DFT results

transition-state theory on optB88-vdW//r2SCAN+rVV10 gives MoO2Cl2 adsorbed on a full inhibitor layer of bis(dimethylamino)dimethylsilane (bound by SiMe2(NMe2)2 + H* → SiC4H12N* + C2H7N; 0.7 per nm²) on SiOCH, modeled as methylated amorphous SiO2 with 2.8 Si-CH3 and 1.4 OH per nm² (in-plane cell area 1.45 nm²) (remark: not checked against measurements; one patch of a glass that a learned potential made; the slab may have a lower form; with estimated vibrations) a log10 of the rate constant of molecular desorption in s⁻¹ (250 °C) of 11.6 and a log10 of the rate constant of molecular desorption in s⁻¹ (400 °C) of 12.7.

transition-state theory on optB88-vdW//r2SCAN+rVV10 predicts that (2,4-dimethylpentadienyl)(ethylcyclopentadienyl)ruthenium adsorbed on a full inhibitor layer of 3-hexyne (bound by hexyne → C6H9* + ½ H2; 3.2 per nm²) on bare Ru(0001) (1.57 nm² cell) (remark: not checked against measurements; with estimated vibrations) has a log10 of the rate constant of molecular desorption in s⁻¹ (150 °C) of 9.7, a log10 of the rate constant of molecular desorption in s⁻¹ (250 °C) of 11.5 and a log10 of the rate constant of molecular desorption in s⁻¹ (350 °C) of 12.7.